- Cs₃TeO₄Cl in P4̄3m: PBEsol Poisson's ratio (Hill average) 0.305, longitudinal speed of sound in a polycrystal 2.723 km/s, transverse speed of sound in a polycrystal 1.443 km/s, elastic Debye temperature 155.5 K
- CuAg2SbTe4 in Cmmm: r2SCAN mean distance from Cu to its 6 nearest neighbours 2.799 Å
- YAuGe in P6₃mc: LDA (VWN) density of states within about 0.2 eV of the Fermi level 0.254 states/eV per atom
- ordered Mg₀.₇₅Zn₀.₂₅Se₀.₂₅Te₀.₇₅ in R3m: PET-OMAD-S (machine-learned potential) elastic constant C44 10.60 GPa, Poisson's ratio (Hill average) 0.355, longitudinal speed of sound in a polycrystal 3.714 km/s, transverse speed of sound in a polycrystal 1.760 km/s, elastic Debye temperature 189.5 K
- RbMgH₂F in P4/mmm, +1.5% strain applied along the [110] axis: SOGGA11 (remark: without LO-TO splitting) highest zone-center phonon frequency 803 cm⁻¹
- AlBP₂ in P3m1, under 6 GPa pressure: HSE06 calculated smallest direct gap 2.301 eV
- ordered CsK₀.₅Rb₀.₅S in P4̄m2: HSE06 (remark: doubtful) hole mass (harmonic mean over directions) 2.273 m_e
- Lu3H3I2ClBr3 in Cm: rVV10 (remark: without LO-TO splitting) highest zone-center phonon frequency 1122 cm⁻¹
- Ti₆Zn₂As in P6̄2m: LDA (remark: doubtful: it includes the strain energy of another functional's geometry) formation energy -0.4 eV per atom
- MnP-type nickel germanide: HSE06 density of states within about 0.2 eV of the Fermi level 0.189 states/eV per atom
- W₇Ir in C2/m: LDA density of states within about 0.2 eV of the Fermi level 0.727 states/eV per atom
- Cu2In2SO3 in Cm: r2SCAN (remark: doubtful: the cells may differ in a second way, such as a distortion that only some of them made, so their differences needn't come from the stated change) hole mass (harmonic mean over directions) 1.543 m_e, highest zone-centre vibration of the computed cell 596.8 cm⁻¹, energy of mixing from CuInO2 and CuInS2 in the R-3m structure 84.68 meV/atom
- K₂SrSnTe₄ in I4̄2m: PET-MAD-S 1.6 (machine-learned potential) elastic constant C44 2.32 GPa, Poisson's ratio (Hill average) 0.365
- Cu2Ga2Te3S in C2: MN15 volume 25 Å³ per atom
- SrPt₂Al₉ in P6/mmm, fixed SrCo₂Al₉ cell: rMS-RPBEl calculated band gap 0.0 eV
- Cu₃InRh₂O₆ in C2/m: WC mean electron effective mass 0.65 electron masses